[GFN1-xTB (tight binding)] Al4As3P (P-43m): G_VRH = 30.45 GPa, modulus of elasticity (Hill average) = 79.56 GPa, maximum zone-centre vibrational frequency of the computational cell = 386.3 cm⁻¹, alloy formation enthalpy from the F-43m parent compounds AlP and AlAs = -20.06 meV/atom, Voigt-Reuss-Hill Poisson ratio ν_VRH = 0.306, Vickers hardness (empirical model) = 4.598 GPa
[MACE-MPA-0 (machine-learned potential)] MgCd2ZnS2O2 (Amm2, orthorhombic): G_VRH = 20.27 GPa, modulus of elasticity (Hill average) = 55.55 GPa, maximum zone-centre vibrational frequency of the computational cell = 523.4 cm⁻¹, alloy formation enthalpy from the Amm2 parent compounds MgCd2ZnO4 and MgCd2ZnS4 = -25.53 meV/atom, Voigt-Reuss-Hill Poisson ratio ν_VRH = 0.370, polycrystalline longitudinal elastic wave velocity v_l = 4.768 km/s
[rigid-ion Morse (force field)] ZrSn2GeO8 (Pm): G_VRH = 122.0 GPa, modulus of elasticity (Hill average) = 313.1 GPa, maximum zone-centre vibrational frequency of the computational cell = 916.3 cm⁻¹, alloy formation enthalpy from the P2/m parent compounds Sn3GeO8 and Zr3GeO8 = 0.762 meV/atom
[PET-OMat-S (machine-learned potential)] Cd2Sn2AsP3 (C2, monoclinic): G_VRH = 28.18 GPa, modulus of elasticity (Hill average) = 71.65 GPa, maximum zone-centre vibrational frequency of the computational cell = 319.1 cm⁻¹, alloy formation enthalpy from the I-42d parent compounds CdSnAs2 and CdSnP2 = 2.483 meV/atom, Voigt-Reuss-Hill Poisson ratio ν_VRH = 0.271, polycrystalline longitudinal elastic wave velocity v_l = 4.306 km/s
[SevenNet-l3i5 (machine-learned potential)] Y2LuScO6 (R3, rhombohedral): G_VRH = 66.15 GPa, modulus of elasticity (Hill average) = 167.6 GPa, single-crystal elastic constant C11 = 253.7 GPa, single-crystal elastic constant C12 = 101.2 GPa, single-crystal elastic constant C13 = 58.58 GPa, single-crystal elastic constant C33 = 169.1 GPa
[SevenNet-0 (machine-learned potential)] HfTaTiRuO8 (P-1, triclinic): G_VRH = 72.20 GPa, modulus of elasticity (Hill average) = 194.3 GPa, maximum zone-centre vibrational frequency of the computational cell = 710.9 cm⁻¹, Voigt-Reuss-Hill Poisson ratio ν_VRH = 0.346, polycrystalline longitudinal elastic wave velocity v_l = 6.372 km/s, v_t (polycrystal) = 3.095 km/s
[PET-OMat-S (machine-learned potential)] ZrNiSi2 (Pmn21, orthorhombic): G_VRH = 63.83 GPa, modulus of elasticity (Hill average) = 166.1 GPa
[DFT-PBE] SnSi5C6 (P3m1, trigonal): G_VRH = 161.1 GPa, modulus of elasticity (Hill average) = 377.2 GPa, single-crystal elastic constant C11 = 423.3 GPa, single-crystal elastic constant C12 = 93.89 GPa
[BLYP] ordered Sc0.8In0.2N (R-3m, rhombohedral): G_VRH = 120.8 GPa, modulus of elasticity (Hill average) = 295.8 GPa, single-crystal elastic constant C11 = 367.8 GPa, single-crystal elastic constant C12 = 94.29 GPa
[DFT-PBE] In4GaAs5 (Imm2) (remark: doubtful): G_VRH = 26.99 GPa, modulus of elasticity (Hill average) = 68.68 GPa, Voigt-Reuss-Hill Poisson ratio ν_VRH = 0.272, Vickers hardness (empirical model) = 4.075 GPa, polycrystalline longitudinal elastic wave velocity v_l = 4.037 km/s, v_t (polycrystal) = 2.258 km/s
[Stillinger-Weber (force field)] Zn4Te2SeS (P-42m, tetragonal): G_VRH = 32.84 GPa, modulus of elasticity (Hill average) = 86.93 GPa, maximum zone-centre vibrational frequency of the computational cell = 406.9 cm⁻¹, alloy formation enthalpy from the P-43m parent compounds Zn4Te3Se and Zn4SeS3 = 21.89 meV/atom, Voigt-Reuss-Hill Poisson ratio ν_VRH = 0.324, polycrystalline longitudinal elastic wave velocity v_l = 4.907 km/s
[DFT-PBEsol] Cs3LaLu2S6 (C2/m, monoclinic): G_VRH = 25.94 GPa, modulus of elasticity (Hill average) = 65.23 GPa, maximum zone-centre vibrational frequency of the computational cell = 265.5 cm⁻¹, alloy formation enthalpy from the R-3m parent compounds CsLuS2 and CsLaS2 = 10.55 meV/atom, Voigt-Reuss-Hill Poisson ratio ν_VRH = 0.257, polycrystalline longitudinal elastic wave velocity v_l = 3.876 km/s
[MACE-MPA-0 (machine-learned potential)] KRbHg7 (P3m1, trigonal): G_VRH = 3.23 GPa, modulus of elasticity (Hill average) = 8.72 GPa, maximum zone-centre vibrational frequency of the computational cell = 72.18 cm⁻¹, alloy formation enthalpy from the P-3m1 parent compounds Rb2Hg7 and K2Hg7 = 0.897 meV/atom, Voigt-Reuss-Hill Poisson ratio ν_VRH = 0.348, polycrystalline longitudinal elastic wave velocity v_l = 1.282 km/s
[PET-OMat-S (machine-learned potential)] Cr3Si-type Mo3Pt: G_VRH = 75.74 GPa, modulus of elasticity (Hill average) = 206.2 GPa, single-crystal elastic constant C11 = 398.3 GPa, single-crystal elastic constant C12 = 171.6 GPa, single-crystal elastic constant C44 = 57.53 GPa, Voigt-Reuss-Hill Poisson ratio ν_VRH = 0.361
[MACE-MPA-0 (machine-learned potential)] AlAg (P4/mmm, tetragonal): G_VRH = 13.84 GPa, modulus of elasticity (Hill average) = 39.16 GPa, mixing enthalpy (reference states: Al and Ag, both in space group Fm-3m) = -16.88 meV/atom, Voigt-Reuss-Hill Poisson ratio ν_VRH = 0.415, polycrystalline longitudinal elastic wave velocity v_l = 3.774 km/s, v_t (polycrystal) = 1.440 km/s
[DFT-PBEsol] zincblende Si0.5Ge0.5 (F-43m, cubic): G_VRH = 56.29 GPa, modulus of elasticity (Hill average) = 137.3 GPa, Voigt-Reuss-Hill Poisson ratio ν_VRH = 0.220, polycrystalline longitudinal elastic wave velocity v_l = 6.339 km/s, v_t (polycrystal) = 3.800 km/s, elastic Debye temperature θ_D = 450.5 K